Computed values

Task: estimate the SCAN0 result for substitutional indium on the thallium site in AgTl2CrCl6 (C2/m, No. 12) (1-in-8 replacement).
Answer: calculated maximum gap around the Fermi energy 3.514 eV, calculated HOMO-LUMO energy gap ΔE_HL 3.514 eV, M_tot per cell 12 Bohr magnetons and maximum local spin moment 2.993 Bohr magnetons

Task: estimate the r²SCAN+rVV10 result for a (110)-oriented surface of WNi3Zn2 (P4/mmm, No. 123) (11.3 Å thin film).
Answer: surface energy per unit area 2.62 J m⁻²

Task: estimate the TM result for a neutral O vacancy (next to 1 V) in VNbW2O10 (P4mm) (28-atom cell, from the pure elements) (remark: doubtful: it includes the strain energy of another functional's geometry).
Answer: formation enthalpy 3.51 eV

Task: estimate the PET-MAD-S 1.6 (machine-learned potential) result for substitutional lead on the copper site in L11 PtCu (R-3m, No. 166) (1-in-16 replacement).
Answer: substitutional energy 0.96 eV

Task: estimate the r²SCAN result for a neutral missing arsenic atom (site 2 of 2) in InGaAs2 (Pmc2_1, No. 26) (cell size N_atoms = 32).
Answer: calculated maximum gap around the Fermi energy 0.624 eV and calculated HOMO-LUMO energy gap ΔE_HL 0.000 eV
In the lab, Ga0.5In0.5As (alloy) shows a band gap of 0.8 eV (polycrystal, 100 K, direct, n = 5e16 to 2.5e18 cm-3, photoconductivity).

Q: What does r²SCAN0 give for substitutional bismuth on the cadmium site in stannite copper cadmium germanium selenide (I-42m, No. 121) (1-in-5 replacement)?
A: The M_tot per cell is 1 Bohr magnetons and the maximum local spin moment is 0.311 Bohr magnetons.

Task: estimate the HSE result for a (100)-oriented surface of Y2Cr2CSi2 (C2/m, No. 12) (8.5 Å thin film).
Answer: calculated band gap 0.00 eV

Task: estimate the HSE result for the (110) surface of K2SCl6 (C2/m) (11.1 Å film).
Answer: surface energy per unit area 0.06 J m⁻²

Task: estimate the r²SCAN result for a neutral Cu vacancy (next to 4 Cu and 8 Pt) in Pt4Cu3Sn (I4/mmm) (32-atom cell).
Answer: average nearest-neighbor outward relaxation at the defect site -0.027 angstrom and maximum host-atom displacement 0.050 angstrom

Q: What does HSE give for tungsten trisulfide (P4/nmm, No. 129)?
A: The atomic volume is 32.0 Å3/atom.

Task: estimate the HSEsol result for La3Mn4Sn4 (Immm, No. 71) (remark: not the ground state).
Answer: calculated band gap 0.00 eV

Q: What does GGA-PBEsol give for a (11-20)-oriented surface of Li4BaBi2 (R-3m, No. 166) (12.1 Å thin film)?
A: The calculated band gap is 0.59 eV.

Task: estimate the HSE result for Hf6FeSe2 (P31m, No. 157).
Answer: electronic density of states near the Fermi level (within about 0.4 eV) 0.426 states/eV per atom

Task: estimate the r²SCAN result for Mg8Pt2Ni (C2/m, No. 12).
Answer: ΔE_f -0.44 eV atom⁻¹

Q: What does r²SCAN give for Zr3O2 (R-3c, No. 167)?
A: The unit cell dimension a is 5.605 angstrom, the lattice parameter c is 15.87 angstrom, the volumetric mass density is 7.054 g cm⁻³, the average nearest-neighbour interatomic distance is 2.257 angstrom and the mean interatomic distance between oxygen and its 6 nearest neighbouring atoms is 2.287 angstrom.

Q: What does r²SCAN give for Ni7PtAl4 (Pm, No. 6)?
A: The transverse sound velocity v_t of the polycrystalline aggregate is 2.846 km s⁻¹ and the elastic Debye temperature θ_D is 419.3 K.

Task: estimate the GGA-PBEsol result for a thin film exposing the (100) face of Pd4Au4Bi (about 9 Å thick, orientation given in the ordered crystal's axes, with cadmium in place of the outermost gold).
Answer: electronic density of states near the Fermi level (within about 0.2 eV) 0.567 states/eV per atom

Task: estimate the r²SCAN+rVV10 result for a (11-20)-oriented surface of LaZnSi (P6_3/mmc, No. 194) (4.2 Å thin film).
Answer: work function φ 3.33 eV

Task: estimate the HSE result for YAgS2 (C2, No. 5).
Answer: calculated band gap 2.29 eV

Task: estimate the GGA-PBEsol result for the (11-20) surface of Sr3SSe2 (P-3m1) (10.8 Å film).
Answer: calculated band gap 1.73 eV

Task: estimate the GGA-PBEsol result for a (11-20)-oriented surface of TiNb2N3 (P-6m2, No. 187) (7.3 Å thin film).
Answer: work function φ 4.06 eV

Q: What does r²SCAN give for P substituting for O in cubic perovskite SrFeO3 (Pm-3m) (1 in 24) (remark: doubtful)?
A: The spin polarization around the Fermi energy is -15.69 % and the M_tot per cell is 34.77 Bohr magnetons.

Q: What does HSE give for In2Ga2As3Sb (Pmm2, No. 25)?
A: The calculated maximum gap around the Fermi energy is 0.362 eV and the calculated HOMO-LUMO energy gap ΔE_HL is 0.362 eV.

Task: estimate the HSE06+D3 result for BiSb7S12 (Pm, No. 6).
Answer: volumetric mass density 4.867 g cm⁻³, average nearest-neighbour interatomic distance 2.504 angstrom, unit cell dimension a 11.17 angstrom, b-axis lattice constant 3.835 angstrom, lattice parameter c 11.52 angstrom and cell angle beta (conventional cell) 90.36 deg